DFT results

Formula	Space group	System	lab value	Method	Remark	Result
Sr2TiMnO6	P4/mmm	(001) in-plane biaxial strain of +1.6%	-	SCAN	not the ground state; doubtful	density of states within about 0.2 eV of the Fermi level 0.026 states/eV per atom; spin polarisation near the Fermi level -30.65 %
beryllium silicon nitride (BeSiN2)	P-6m2	-	-	optB88-vdW	-	density of states within about 0.2 eV of the Fermi level 0.115 states/eV per atom
Co3Cu3Al2	Fmmm	-	-	r2SCAN meta-GGA	-	density of states within about 0.2 eV of the Fermi level 0.490 states/eV per atom; spin polarisation near the Fermi level -35.70 %; largest spin moment on one atom 1.343 μB
1T'-tantalum ditelluride	C2/m	uniaxial strain ε = -2% along [100]	-	PBE+D3(BJ)	-	density of states within about 0.2 eV of the Fermi level 0.357 states/eV per atom; energy relative to the unstrained cell 2.098 meV/atom; uniaxial stress, positive in tension -1.361 GPa
hcp Pt	P63/mmc	-	-	DFT (PBE)	-	density of states within about 0.2 eV of the Fermi level 1.836 states/eV per atom
WSeTe	-	atomically thin sheet, uniaxially strained by +1.5% along a shortest lattice vector	-	r2SCAN meta-GGA	-	density of states within about 0.2 eV of the Fermi level 0.196 states/eV per atom
ordered Ba0.5Ca0.5NbO3	Imm2	-	-	DFT (PBEsol)	-	density of states within about 0.2 eV of the Fermi level 0.261 states/eV per atom
RuMoN2	R-3m	-	-	r²SCAN+rVV10	-	density of states within about 0.2 eV of the Fermi level 0.723 states/eV per atom; mean Fermi velocity 4.437 10⁵ m/s
dibarium nitride (Ba2N)	R-3m	external pressure of 2 GPa	-	revPBE	-	density of states within about 0.2 eV of the Fermi level 0.652 states/eV per atom; mean Fermi velocity 2.772 10⁵ m/s
bcc iron	-	-	ordered moment 2.22 μB (bcc, for Fe, polarised neutron diffraction), plasma energy 3.94 eV (from infrared Drude fit, optical)	DFT (PBEsol)	-	density of states within about 0.2 eV of the Fermi level 0.970 states/eV per atom; mean Fermi velocity 3.940 10⁵ m/s; spin polarisation near the Fermi level 46.50 %; largest spin moment on one atom 2.252 μB; Drude plasma energy (mean over directions) 6.612 eV; resistivity times mean free path, ρλ (mean over directions) 5.500 10⁻¹⁶ Ω m²
HfZr2Nb2N5	R3m	+1.6% biaxial strain in the (0001) plane, other dimensions held	-	r2SCAN meta-GGA	-	density of states within about 0.2 eV of the Fermi level 0.353 states/eV per atom; energy relative to the unstrained cell 11.12 meV/atom; mean in-plane stress, positive in tension 9.259 GPa
PtPdNiSi	Pmc21	-	-	RPBE	-	density of states within about 0.2 eV of the Fermi level 0.567 states/eV per atom
Ni2ReSn	Fm-3m	-	-	DFT-LDA	-	density of states within about 0.2 eV of the Fermi level 1.493 states/eV per atom; mean Fermi velocity 1.915 10⁵ m/s; largest spin moment on one atom 0.000 μB
Th2BiN2	I4/mmm	external pressure of 2 GPa	-	PBEsol+SOC	-	density of states within about 0.2 eV of the Fermi level 0.193 states/eV per atom
YHF	F-43m	external pressure of 4 GPa	-	optB86b-vdW	-	density of states within about 0.2 eV of the Fermi level 0.396 states/eV per atom; mean Fermi velocity 4.504 10⁵ m/s
L12 PtAu3	Pm-3m	-1% uniaxial strain along [111]	-	revPBE	doubtful: the k-mesh, or the interpolation on it, may be too coarse	density of states within about 0.2 eV of the Fermi level 0.456 states/eV per atom; mean Fermi velocity 6.694 10⁵ m/s
molybdenum (Mo)	Im-3m	-	-	rVV10	-	density of states within about 0.2 eV of the Fermi level 0.632 states/eV per atom; mean Fermi velocity 7.647 10⁵ m/s
PbGe	F-43m	with the lattice vectors of SnGe	-	rev-vdW-DF2	-	density of states within about 0.2 eV of the Fermi level 0.132 states/eV per atom
MoSnSe4	-	atomically thin sheet	-	WC	-	density of states within about 0.2 eV of the Fermi level 0.553 states/eV per atom
face-centered cubic silver	-	external pressure of 3 GPa	-	r2SCAN meta-GGA	-	density of states within about 0.2 eV of the Fermi level 0.253 states/eV per atom; mean Fermi velocity 14.86 10⁵ m/s
In2S2Te	I4/mmm	-	-	DFT (PBEsol)	-	density of states within about 0.2 eV of the Fermi level 0.841 states/eV per atom
W	Im-3m	-	-	DFT (PBEsol)	-	density of states within about 0.2 eV of the Fermi level 0.460 states/eV per atom; mean Fermi velocity 8.250 10⁵ m/s
TaMo3N4	P2/m	uniaxial strain ε = +2.25% along [001]	-	r2SCAN meta-GGA	-	density of states within about 0.2 eV of the Fermi level 0.486 states/eV per atom; energy relative to the unstrained cell 10.74 meV/atom; uniaxial stress, positive in tension 14.83 GPa
Zr2CSi	Pmmn	external pressure of 3 GPa	-	DFT-LDA	-	density of states within about 0.2 eV of the Fermi level 0.266 states/eV per atom
MgScPtSi	P63mc	-4.5% uniaxial strain along [1-100]	-	r2SCAN meta-GGA	-	density of states within about 0.2 eV of the Fermi level 0.375 states/eV per atom
AuAlTe2	P3m1	-	-	r2SCAN meta-GGA	-	density of states within about 0.2 eV of the Fermi level 0.220 states/eV per atom; mean Fermi velocity 3.177 10⁵ m/s
ordered In0.5Ga0.5As0.5Sb0.5	P3m1	with the lattice vectors of InGaPSb	-	DFT (PBEsol)	-	density of states within about 0.2 eV of the Fermi level 0.066 states/eV per atom
WNb	Cmmm	on the lattice of TaNb	-	optB86b-vdW	-	density of states within about 0.2 eV of the Fermi level 0.740 states/eV per atom; mean Fermi velocity 6.489 10⁵ m/s
PdNiSi2	P21/m	-	-	TPSS	-	density of states within about 0.2 eV of the Fermi level 0.351 states/eV per atom
Ti3Se4Te2	P-3m1	-	-	rSCAN	-	density of states within about 0.2 eV of the Fermi level 0.332 states/eV per atom
Sn4SiC3	P3m1	-	-	DFT (PBEsol)	-	density of states within about 0.2 eV of the Fermi level 0.317 states/eV per atom
GeReS2Se2	P3m1	with the lattice vectors of PdReS2Se2	-	DFT-LDA	-	density of states within about 0.2 eV of the Fermi level 0.654 states/eV per atom; spin polarisation near the Fermi level 26.51 %; largest spin moment on one atom 0.454 μB